At the DFT (r2SCAN) level, BaNiGe3 (I4mm) shows a mean interband ε2 from 800 to 2500 nm of 28.
At the r2SCAN+rVV10 level, C12H17Cl2NO4 (P-1) shows an electrons per atom (filled shells, C 2p) of 2.7, a band centre from the valence band top (filled shells, C 2p) of -5.53 eV, an electrons per atom (filled shells, H 1s) of 0.7, a band centre from the valence band top (filled shells, H 1s) of -5.70 eV, an electrons per atom (filled shells, O 2p) of 4.6 and a band centre from the valence band top (filled shells, O 2p) of -4.25 eV.
At the r2SCAN shifted to the HSE06 gap level, Tl2YNpO8 (Cmmm) shows a calculated onset above band gap of 0.71 eV, an onset of direct absorption at 10 per μm of 3.51 eV, a direct absorption at 589 nm of 0.00 per μm and an efficiency of an ideal solar cell 0.5 μm thick by direct absorption of 9.3 %.
According to DFT (r2SCAN), EuNiGe2 (Cmcm) has a mean Bader basin volume (Eu) of 19.0 Å³, a mean Bader basin volume (Ni) of 14.6 Å³ and a mean Bader basin volume (Ge) of 20.6 Å³.
At the r2SCAN+U level, TiBO3 (C2/c) shows a Curie Weiss temperature of 26 K.
At the r2SCAN+rVV10 level, BiSnSe (Cm) shows a nearest neighbours (Sn–Se) of 2.71 Å and a nearest neighbours (Bi–Bi) of 3.00 Å.
At the DFT (r2SCAN) level, AgCuAsS4 (I-4) shows a formation energy of -0.1 eV per atom.
At the hybrid DFT (HSE06) level, Na2Li3FeO4 (Pnnm) shows a calculated least direct gap of 4.32 eV.
According to r2SCAN+rVV10, Y2CuTe4 (Fd-3m) has a shear modulus of 14.7 GPa, a Young's modulus of 40.2 GPa, a Poisson ratio of 0.37, a density of 5.62 g/cm³, a hydrostatic bulk modulus of 50.9 GPa and a universal anisotropy index of 0.02.
According to DFT (r2SCAN), BaAg4In2 (I4/mcm) has an absorption of a small sphere in water (400 to 700 nm) of 22 μm²/μm³ and an absorption of a small sphere in water (700 to 1350 nm) of 7.4 μm²/μm³.
At the r2SCAN+rVV10 level, C5H5NO5S (P212121) shows an electron mass (along b) of 3.3 m_e and an electron mass (along a) of 13 m_e.
At the DFT (r2SCAN) level, K4LiRh3O8 (R-3m) shows a net magnetic moment of 0.0 μB per atom.